Simulation summary

r2SCAN+rVV10 run on amorphous Si4O5N2, one HCl molecule, at one cell's bottleneck, in a ring of 7 Si, 3 N and 4 O atoms, centred 2.14 Å from the nearest atom of the undisturbed glass, closest contact H to O 1.55 Å, at the transition state (remark: a learned potential made the glass; for the intact gas, which may also react with the glass; a lower path may be missing; the top is approximate, as no saddle converged) finished: net Bader charge on the molecule = -0.05 e, molecular bond length = 1.313 Å, largest single-atom displacement of the glass network = 0.46 Å, energy cost of deforming the glass = 1.26 eV
r2SCAN-D4//ωB97X-D3(BJ) run on gas-phase protolysis Cu(iPr-amd) + N2H4 → Cu(NH2NH) + HiPr-amd, HiPr-amd: N,N'-diisopropylacetamidine, iPr-amd: N,N'-diisopropylacetamidinate (remark: the same calculation in ωB97M-V missed its lab check on activation energies; the saddle lies below the separated products) finished: enthalpic barrier at 298 K from infinitely separated reactants along the singlet reaction path = -102.9 kJ/mol
PBEsol + Landauer transport run on 7 atomic planes of B1 TaN(111), N-terminated, between CsCl-type RuAl(110) electrodes, listed from the bottom up, matched at 8:12:8 surface cells, strained by up to 3%, each crystal's close-packed rows turned from the last one's by 7° then 7° (remark: the same calculation in r2SCAN missed its lab check on sharp joins of pure metals; an idealized interface; a layer is distorted or partly rebuilt) finished: specific resistance = 4.52 fΩ m², mean electron reflectivity = 86.0 %, Landauer–Büttiker conductance per unit area = 0.1902 ×10¹⁵ S/m²
LAK on r2SCAN geometries run on amorphous In-Ga-Zn-O (In:Ga:Zn = 4:1:1), O atom (bonded to 1 In and 2 Zn; 2.97 Å from the defect) at interstitial H (charge +1; as a hydroxyl; nearest metals In at 2.7 Å, Ga at 2.7 Å, In at 2.7 Å, In at 2.8 Å and In at 2.9 Å) (remark: such values missed their lab check; a learned potential made the glass; the sign means little, as η is near 1) finished: C_Q(¹⁷O) = -3.83 MHz
harmonic transition-state theory on RPBE//rev-vdW-DF2 run on reaction Ru(cymene)(chd)* → Ru(cyclo[C(CH(CH3)2)CHCHC(CH2)CHCH])(chd)* + H* on Ru(0001), chd: 1,3-cyclohexadiene, cymene: p-cymene (remark: the reactant is unbound in this method, so this means little) finished: log10(k1/s⁻¹), forward step, T = 200 °C = 9.8, log10(k1/s⁻¹), forward step, T = 300 °C = 10.4, log10(k1/s⁻¹), forward step, T = 400 °C = 10.8
HSE06 on r2SCAN+rVV10 geometries run on free-standing Hf₀.₅Zr₀.₅O₂ slab (parent phase: polar orthorhombic Pca21, orientation: (100), cation layers: 6), polar axis c, Hf and Zr in alternate planes, with 4 H2O taken up on each face per 26 Å² cell (remark: not checked against measurements) finished: relative energy (references: bulk monoclinic P21/c and free H₂O, 0 K) = -123.0 meV per cation, E(parent bulk) − E(monoclinic P21/c bulk) = 66.5 meV per cation
r²SCAN run on C (space group Fd3̄m), in compression along [100], other stresses relaxed finished: interatomic distance of the C-C neighbours stretched most by the load at 0% strain in compression = 1.541 Å, interatomic distance of the C-C neighbours stretched most by the load at 0.8% strain in compression = 1.538 Å, interatomic distance of the C-C neighbours stretched most by the load at 2% strain in compression = 1.533 Å, interatomic distance of the C-C neighbours stretched most by the load at 4% strain in compression = 1.526 Å, interatomic distance of the C-C neighbours stretched most by the load at 6% strain in compression = 1.519 Å, interatomic distance of the C-C neighbours stretched most by the load at 8% strain in compression = 1.514 Å
RPBE run on V_O defect in the interface region of a-Al₂O₃ on a-InGa₃Zn₂O₈, 0.7 Å into the amorphous Al2O3 from interface 1, total charge 0, reaction: the O vacancy + H2 → 2 H on its cations (remark: one path at one site in one model; not checked against measurements) finished: reverse barrier = 1.93 eV
r²SCAN run on non-crystalline Ga-Zn oxide of metal composition Ga:Zn = 1:1, O atom (bonded to 2 Ga and 1 Zn; 2.61 Å from the defect) at interstitial H (charge -1; as H on metal; nearest metals Zn at 1.6 Å, Ga at 2.6 Å, Zn at 2.6 Å, Zn at 3.0 Å and Ga at 3.1 Å) (remark: such values missed their lab check; a learned potential made the glass; usually not the lowest form at this charge) finished: C_Q(¹⁷O) = -5.15 MHz, EFG tensor asymmetry = 0.67
r2SCAN+rVV10 run on regular Al-O bond near the a-Al₂O₃/a-SiO₂ interface, 0.6 Å into the amorphous Al2O3 from interface 1, total charge 0, reaction: Al-O + H2O → Al-OH + H-O (remark: one path at one site in one model; the bonds that change differ from those named; an end point may not be fully relaxed; the path dips below its end; not checked against measurements) finished: reaction energy ΔEr (EFS − EIS) = 1.00 eV
r2SCAN with HSE06 band edges run on YAG (Y3Al5O12) (space group Ia-3d), interstitial Si (remark: a lower state may be missing; an unsure finite-size correction; the host's gap may be too narrow) finished: (2+/4+) defect level above the top of the valence band = 3.70 eV, (2+/4+) defect level below the bottom of the conduction band = 2.56 eV
transition-state theory on HSE06-D3(BJ)//r2SCAN+rVV10 run on α-cristobalite SiO₂(101) terminated by 4.9 non-geminal single silanol groups per nm², reaction O-AlMeCl* + H2O → O-AlCl(OH)* + CH4 (co-reactant's ligand exchange; following O-H* + AlMe2Cl → O-AlMeCl* + CH4; the grafted Al is bonded to one O and one OH of the surface), 1.63 nm² cell (remark: r2SCAN+rVV10 missed its lab check on barriers) finished: log10 of the rate in s⁻¹ per unoccupied site for gas-phase reactant at 1 Torr crossing the barrier at 300 °C = 0.7, log10 of the rate in s⁻¹ per unoccupied site for gas-phase reactant at 1 Torr crossing the barrier at 400 °C = 0.7, log10 k_ads→TS (k in s⁻¹) at 100 °C = -2.5, log10 k_ads→TS (k in s⁻¹) at 200 °C = 0.5, log10 k_ads→TS (k in s⁻¹) at 300 °C = 2.4, log10 k_ads→TS (k in s⁻¹) at 400 °C = 3.8
ωB97M-V//ωB97X-D3(BJ) run on the gas-phase dissociation Mo(O)H2⁺ → MoH2⁺ (rearranged) + O (remark: not checked against measurements) finished: dissociation energy at 0 K = 5.01 eV
HSE06 on r2SCAN geometries run on amorphous In-Ga-Zn oxide (In:Ga:Zn = 5:1:3), Zn atom (bonded to 4 O; 3.76 Å from the defect) at an O vacancy (charge +2; the missing O was bonded to 3 In and 1 Ga; nearest metals In at 2.3 Å, In at 2.3 Å, Ga at 2.5 Å, In at 2.6 Å and In at 3.4 Å) (remark: such values missed their lab check; a learned potential made the glass) finished: ⁶⁷Zn NMR quadrupolar coupling parameter C_Q = -27.0 MHz
LAK on r2SCAN geometries run on low-density non-crystalline InGaZnO₄ (mass density 5.53 g/cm³), O atom (bonded to 1 In, 1 Ga and 2 Zn; 3.38 Å from the defect) at an O vacancy holding two H (charge 0; as two H on metals; the missing O was bonded to 2 In, 1 Ga and 1 Zn; nearest metals Ga at 1.7 Å, Zn at 2.1 Å, In at 2.5 Å, In at 2.8 Å and Ga at 2.9 Å) (remark: such values missed their lab check; a learned potential made the glass) finished: C_Q(¹⁷O) = 3.56 MHz
PBE0-D3(BJ)/SMD//B3LYP-D4 with no outer waters run on aqueous conversion of [Cu(C2H2N3)(H2O)4]⁺ (square pyramidal, doublet, ligand bound by 1 ring N) to [Cu(C2H2N3)(H2O)5]⁺ (octahedral, doublet, ligand bound by 1 ring N), balanced by liquid water; ligand, in any protonation state: 1,2,3-triazole (remark: not checked against measurements) finished: ΔG° at 25 °C = 3.6 kJ/mol